Simulation summary

- C11H9ClCuN9 (space group P21/m): r2SCAN+rVV10 electron effective mass m_e* along the b direction 2.3 m₀, electron effective mass along a 15 m₀
- NbHg2Br5 (space group I4mm, tetragonal): r2SCAN+rVV10 mean atoms-in-molecules (AIM) charge on Hg 0.20 e, mean atoms-in-molecules (AIM) charge on Nb 1.96 e, mean atoms-in-molecules (AIM) charge on Br -0.47 e